Calculations on a Zn atom (with a share of the trapped electrons; neighbours O at 1.97, 1.98 and 2.10 Å; nearest metal Ga at 2.34 Å; 3.58 Å from the defect) at interstitial H (charge -1; as a hydroxyl; nearest metals In at 2.5 Å, Ga at 2.6 Å, In at 2.8 Å, In at 2.8 Å and Zn at 2.9 Å) in amorphous InGaZnO4 of low density (5.53 g/cm³) with r2SCAN meta-GGA (remark: such values missed their lab check; a learned potential made the glass; it may ionize in a larger cell; metals trap two of the electrons, and in HSE06 such forms are almost never as stable as charge +1) yield a quadrupole coupling C_Q of ⁶⁷Zn of 20.1 MHz and a field-gradient asymmetry η of 0.62.

With RPBE-D3//r2SCAN+rVV10, we obtain for WCl5/a-SiO2 (dried surface, strained exposed Si, 1.4 free OH nm⁻²) (coverage 0.69 per nm², reacted: its W on 1 O, 1 of its Cl on 1 Si, inserted into a surface bond, and in the surface 1 Si-O bond opened) (remark: the same calculation in r2SCAN+rVV10 missed its lab check; one small patch, and a learned potential made the glass; the surface is metastable, as it has a lower form; other products may be lower) a reactive adsorption energy from the gas (negative if exothermic) of -1.81 eV.